Calculated properties

RbKAuSb in Ama2, neutral K vacancy, 32-atom cell by r2SCAN+D3(BJ) -> net spin moment of the cell 0.998 μB, largest spin moment on one atom 0.080 μB
FeCoPt4Ni2(100) surface in I4/mmm, 3.8 Å film by DFT-r2SCAN -> density of states within about 0.2 eV of the Fermi level 1.062 states/eV per atom, spin polarisation near the Fermi level -66.90 %, largest spin moment on one atom 3.405 μB
ZrCuGeAs in P4/nmm, (100) surface, 9.2 Å film by optPBE-vdW -> density of states within about 0.2 eV of the Fermi level 0.420 states/eV per atom
Zn3S2Se in I-4m2 by DD-r2SCANH -> calculated widest gap near the Fermi level 3.351 eV, calculated gap between filled and empty levels 3.351 eV
PdAuIn2 in P-3m1, (10-10) surface, 10.9 Å film by DFT-PBEsol -> calculated band gap 0.00 eV
BaSrMn2O5 in P4/mmm by DFT-r2SCAN (remark: not the ground state) -> lattice constant a 3.911 Å, lattice constant c 7.795 Å
Pt4Ag in R-3m, (10-11) surface, 9.5 Å film by DFT-HSE06 (remark: doubtful: it includes the strain energy of another functional's geometry) -> surface energy 1.76 J/m²
Hf3CuC in Cmcm by BEEF-vdW (remark: doubtful: it includes the strain energy of another functional's geometry) -> formation energy -0.50 eV per atom
Zn2SiF8 in C2/m by DFT-HSE06 -> calculated band gap 7.13 eV
Sc3RuGa2Al3 in P-62m, (10-10) surface, 5.7 Å film by DFT-r2SCAN -> density of states within about 0.2 eV of the Fermi level 1.078 states/eV per atom
La6ZnGa5 in Immm by DFT-HSE06 -> density of states within about 0.4 eV of the Fermi level 0.522 states/eV per atom
MgPb2Se3 in P-3m1, (10-10) surface, 3.6 Å film by DFT-HSE06 -> surface energy 0.41 J/m²